DFT results

- elementary step CHC(C)NH* → CHC(C)N* + H* at the Co/Si-terminated (110) surface of CoSi2: harmonic transition-state theory on rev-vdW-DF2 (remark: this method missed its lab check on barriers) log₁₀ of the forward rate constant kf (s⁻¹) at 200 °C 4.3, log₁₀ of the forward rate constant kf (s⁻¹) at 300 °C 5.9, log₁₀ of the forward rate constant kf (s⁻¹) at 400 °C 7.0, log10 of the reverse reaction rate per site in s⁻¹ at unit coverages and 300 °C 5.8
- the reaction HCl* → Cl* + H* on Ni-terminated δ-Ni2Si(100) (axes b < a < c) precovered with 3.8 SiCl per nm², 1.05 nm² cell: harmonic transition-state theory on r2SCAN+rVV10//rev-vdW-DF2 (remark: the same calculation in rev-vdW-DF2 missed its lab check on clean surfaces' barriers) log₁₀ of the forward rate constant kf (s⁻¹) at 200 °C 12.0, log₁₀ of the forward rate constant kf (s⁻¹) at 300 °C 12.1, log₁₀ of the forward rate constant kf (s⁻¹) at 400 °C 12.1, log10 of the reverse reaction rate per site in s⁻¹ at unit coverages and 300 °C 5.1
- Al(CH2CHCH2)(CH3)* → Al(CH2CHCH2)* + CH3* on Al-terminated Ni2Al3(10-11): harmonic transition-state theory on optB88-vdW//rev-vdW-DF2 (remark: the same calculation in rev-vdW-DF2 missed its lab check on barriers; the barrier may be too low, as DFT didn't follow the whole path) log₁₀ of the forward rate constant kf (s⁻¹) at 200 °C 5.7, log₁₀ of the forward rate constant kf (s⁻¹) at 300 °C 6.8, log₁₀ of the forward rate constant kf (s⁻¹) at 400 °C 7.6, log10 of the reverse reaction rate per site in s⁻¹ at unit coverages and 300 °C 4.5
- the reaction Hf(NH3)Cp2* → Hf(NH3)(Cp)* + (Cp)* on Hf/N-terminated HfN(100): harmonic transition-state theory on rev-vdW-DF2 (remark: this method missed its lab check on barriers; the barrier may be far too high, as the path may not begin at the reactant's lowest pose) log₁₀ of the forward rate constant kf (s⁻¹) at 200 °C 8.3, log₁₀ of the forward rate constant kf (s⁻¹) at 300 °C 9.5, log₁₀ of the forward rate constant kf (s⁻¹) at 400 °C 10.3, log10 of the reverse reaction rate per site in s⁻¹ at unit coverages and 300 °C 8.1
- H2O* + Br* → HBr* + OH* step on the (110) facet of tetragonal-phase MoSi2 with Mo/Si termination: harmonic transition-state theory on optB88-vdW//rev-vdW-DF2 (remark: the same calculation in rev-vdW-DF2 missed its lab check on barriers) log10 of the forward rate constant in site⁻¹ s⁻¹ at 200 °C and unit coverages 3.6, log10 of the forward rate constant in site⁻¹ s⁻¹ at 300 °C and unit coverages 5.0, log10 of the forward rate constant in site⁻¹ s⁻¹ at 400 °C and unit coverages 6.0, log10 of the reverse reaction rate per site in s⁻¹ at unit coverages and 300 °C 12.7
- H2* → 2 H* on I-precovered Mo(110) (6.2 I/nm²), slab cell with a surface area of 1.12 nm²: harmonic transition-state theory on rev-vdW-DF2 (remark: this method missed its lab check on clean surfaces' barriers) log₁₀ of the forward rate constant kf (s⁻¹) at 200 °C 13.0, log₁₀ of the forward rate constant kf (s⁻¹) at 300 °C 13.0, log₁₀ of the forward rate constant kf (s⁻¹) at 400 °C 13.0, log10 of the reverse reaction rate per site in s⁻¹ at unit coverages and 300 °C 4.9, base-10 logarithm of the reaction probability per incident gas molecule at 300 °C, if not blocked by the layer -0.5
- elementary step CH2CCHC(CH2)O* → CH2C(O)CHCCH* + H* at the Al/Ru-terminated (110) surface of RuAl: harmonic transition-state theory on RPBE//rev-vdW-DF2 log₁₀ of the forward rate constant kf (s⁻¹) at 200 °C 11.6, log₁₀ of the forward rate constant kf (s⁻¹) at 300 °C 11.9, log₁₀ of the forward rate constant kf (s⁻¹) at 400 °C 12.1, log10 of the reverse reaction rate per site in s⁻¹ at unit coverages and 300 °C 8.1
- elementary step AlFI2* + * → AlI2* + F* on NiAl(100) with Al termination: harmonic transition-state theory on r2SCAN+rVV10//rev-vdW-DF2 (remark: the same calculation in rev-vdW-DF2 missed its lab check on barriers) log₁₀ of the forward rate constant kf (s⁻¹) at 200 °C 7.4, log₁₀ of the forward rate constant kf (s⁻¹) at 300 °C 8.3, log₁₀ of the forward rate constant kf (s⁻¹) at 400 °C 8.9, log10 of the reactive sticking coefficient at 300 °C 0.0
- reaction Al(N(CH3)2)3* → Al(N(CH3)2)2* + N(CH3)2* on Al-terminated θ-CuAl2(001) precovered with 3.3 (Cp) per nm², slab cell with a surface area of 1.83 nm²: harmonic transition-state theory on rev-vdW-DF2 (remark: this method missed its lab check on clean surfaces' barriers; the surface itself rearranges; the layer rearranges into a higher form than its reference, and a lower one may exist; the search may have missed a lower arrangement of the layer; may be too fast, as any rise to the separated fragments isn't counted) log₁₀ of the forward rate constant kf (s⁻¹) at 200 °C -6.9, log₁₀ of the forward rate constant kf (s⁻¹) at 300 °C -3.8, log₁₀ of the forward rate constant kf (s⁻¹) at 400 °C -1.6, base-10 logarithm of the reaction probability per incident gas molecule at 300 °C, if not blocked by the layer -13.5
- step H2O* → OH* + H* on DMPD-precovered Ru(0001) (1.3 DMPD/nm²), 1.59 nm² cell, dmpd: 2,4-dimethylpentadienyl: harmonic transition-state theory on r2SCAN+rVV10//rev-vdW-DF2 (remark: the same calculation in rev-vdW-DF2 missed its lab check on clean surfaces' barriers) log₁₀ of the forward rate constant kf (s⁻¹) at 200 °C 7.0, log₁₀ of the forward rate constant kf (s⁻¹) at 300 °C 7.9, log₁₀ of the forward rate constant kf (s⁻¹) at 400 °C 8.6, log10 of the reverse reaction rate per site in s⁻¹ at unit coverages and 300 °C 3.5
- reaction cyclo[C(CH3)N(CH3)SiHN(CH3)]* → SiHN(C(CH3)(NCH3))(CH3)* on Ni/Si-terminated NiSi(010) (axes b < a < c): harmonic transition-state theory on r2SCAN+rVV10//rev-vdW-DF2 (remark: the same calculation in rev-vdW-DF2 missed its lab check on barriers) log₁₀ of the forward rate constant kf (s⁻¹) at 200 °C 12.4, log₁₀ of the forward rate constant kf (s⁻¹) at 300 °C 12.5, log₁₀ of the forward rate constant kf (s⁻¹) at 400 °C 12.6, log10(k_−1/s⁻¹), reverse step, T = 300 °C 10.9
- reaction Rh(C2H4)2(acac)* → Rh(C2H4)2* + acac* on Rh(111) precovered with 10.2 Si per nm², 1.57 nm² cell, acac: acetylacetonate: harmonic transition-state theory on optB88-vdW//rev-vdW-DF2 (remark: the same calculation in rev-vdW-DF2 missed its lab check on clean surfaces' barriers; the surface itself rearranges; a bond is so stretched that an adsorbate may be little more than its pieces; an adsorbed state may be short-lived; the saddle has no imaginary mode on a rigid slab; may be too fast, as any rise to the separated fragments isn't counted) log₁₀ of the forward rate constant kf (s⁻¹) at 200 °C 12.2, log₁₀ of the forward rate constant kf (s⁻¹) at 300 °C 12.4, log₁₀ of the forward rate constant kf (s⁻¹) at 400 °C 12.5
- *SiH3N(CH3)2 decomposition to *N(CH3)2 + *SiH3 over the Si-terminated (110) facet of Mo3Si already covered by 8.9 Cl adatoms per nm², slab cell with a surface area of 1.35 nm²: harmonic transition-state theory on RPBE//rev-vdW-DF2 (remark: the surface itself rearranges; the layer rearranges into a higher form than its reference, and a lower one may exist; may be too fast, as any rise to the separated fragments isn't counted; the reactant is unbound in this method, so this means little) log₁₀ of the forward rate constant kf (s⁻¹) at 200 °C -37.7, log₁₀ of the forward rate constant kf (s⁻¹) at 300 °C -29.5, log₁₀ of the forward rate constant kf (s⁻¹) at 400 °C -23.7
- reaction IrF* → Ir* + F* on Al/Ir-terminated IrAl(110) precovered with 15.6 Al per nm², slab cell with a surface area of 1.02 nm²: harmonic transition-state theory on rev-vdW-DF2 (remark: this method missed its lab check on clean surfaces' barriers; no saddle, as the path falls straight to the products) log₁₀ of the forward rate constant kf (s⁻¹) at 200 °C 9.9, log₁₀ of the forward rate constant kf (s⁻¹) at 300 °C 10.3, log₁₀ of the forward rate constant kf (s⁻¹) at 400 °C 10.6
- conversion of adsorbed Ir(acac)3 into adsorbed Ir(CH3C(O)CC(CH3)O)(acac)2 plus adsorbed H on Ir(111) covered beforehand with 3.7 NH per nm², 1.61 nm² cell, acac: acetylacetonate: harmonic transition-state theory on rev-vdW-DF2 (remark: this method missed its lab check on clean surfaces' barriers; the layer has a lower arrangement that the search missed; the layer rearranges into a higher form than its reference, and a lower one may exist; the search may have missed a lower arrangement of the layer; may be too fast, as any rise to the separated fragments isn't counted) log₁₀ of the forward rate constant kf (s⁻¹) at 200 °C 7.9, log₁₀ of the forward rate constant kf (s⁻¹) at 300 °C 8.9, log₁₀ of the forward rate constant kf (s⁻¹) at 400 °C 9.6
- reaction TiCp2* → Ti(cyclo[CCHCHCHCH])(Cp)* + H* on Si-terminated C49-TiSi2(021) (axes a < c < b): harmonic transition-state theory on optB88-vdW//rev-vdW-DF2 (remark: the same calculation in rev-vdW-DF2 missed its lab check on barriers; the surface itself rearranges) log₁₀ of the forward rate constant kf (s⁻¹) at 200 °C 11.1, log₁₀ of the forward rate constant kf (s⁻¹) at 300 °C 11.4, log₁₀ of the forward rate constant kf (s⁻¹) at 400 °C 11.7, log10 of the reverse reaction rate per site in s⁻¹ at unit coverages and 300 °C 1.6